Simulation summary

We ran SevenNet-0 (machine-learned potential) on TiZrPb₂O₆ (Pmm2) (+1.5% strain along the [100] axis, no transverse cell relaxation) and found that its ΔE vs. the undeformed cell is 1.756 meV/atom and its σ (uniaxial, tension positive) is 2.555 GPa. We ran r2SCAN meta-GGA on InLiOTe (Pmm2) (under biaxial strain of -2.25% in the (001) plane, other dimensions fixed) (remark: doubtful: it relaxed to a cell whose proportions differ from the given one's by over 8%) and found that its lowest optical phonon frequency at Γ (imaginary shown as negative) is 58.99 cm-1. We ran DFT-LDA on an ultrathin sheet of MoWSe₄ and found that its computed bandgap energy is 1.47 eV. Experimentally, La2O3 (C-form, Ia-3) has an optical gap of 5.6 eV (film, onset of strong absorption, UV absorption edge). We ran r2SCANh+D4 on hexagonal La2O3 (P-3m1) and found that its computed smallest valence-to-conduction band gap at the same k-point is 5.193 eV. We ran DFT (PBEsol) on an ultrathin sheet of As₂Te₃ (-0.8% in-plane biaxial strain) and found that its computed bandgap energy is 0.62 eV. We ran PW91 on NbBiLi₂O₆ (R3̄) and found that its directionally averaged hole effective mass (harmonic mean) is 2.085 mₑ. When AgSbSe₂ (R3̄m) is calculated with DFT-LDA, the mean atomic volume is 22.4 Å3/atom. We ran r2SCAN meta-GGA on AlTi₄C₂As (P6̄m2) (uniaxial [11̄00] strain of +1%) and found that its density of states within about 0.2 eV of the Fermi energy is 0.524 states/eV per atom, its ΔE vs. the undeformed cell is 0.558 meV/atom and its σ (uniaxial, tension positive) is 1.699 GPa. We ran PET-OMat-S (machine-learned potential) on CsTiICl2 (P4/mmm) (-2.25% uniaxial strain along [100]) and found that its mean atomic volume is 31.5 Å3/atom. We ran DFT (PBEsol) on Sn₂Al₂Sr₃ (Immm) ((001) biaxial strain, ε = +1.5%) and found that its d_max from Sn to its first coordination shell is 2.729 Å and its out-of-plane strain normal to (001) is -0.710 %. We ran SevenNet-l3i5 (machine-learned potential) on HfV2MoN4 (P2/m) (-1.6% biaxial strain in the (001) plane) and found that its mean atomic volume is 9.7 Å3/atom. When delafossite CoPtO₂ (uniaxial [112̄0] strain of -4.5%) is calculated with DFT (PBEsol), the mean atomic volume is 9.9 Å3/atom.